formula	case	functional	remark	ΔEB(O 1s, initial state) with respect to the pristine-film O average [eV]	O 1s binding energy shift in the initial-state approximation, relative to the same atom without the defect [eV]
amorphous In-Zn oxide (In:Zn = 2:1)	O atom (bonded to 3 In and 1 Zn; 2.86 Å from the defect) at an O vacancy holding one H (charge -1; as H on metal; the missing O was bonded to 3 In and 1 Zn; nearest metals In at 1.9 Å, In at 2.1 Å, In at 2.6 Å, Zn at 2.7 Å and In at 2.9 Å)	r²SCAN	not checked against measurements; a learned potential made the glass; it may ionize in a larger cell; metals trap two of the electrons, and in HSE06 such forms are almost never as stable as charge +1; without the cell's charged background, about 0.2 eV higher per unit of positive charge; with the core hole its sign may differ	-0.01	-0.33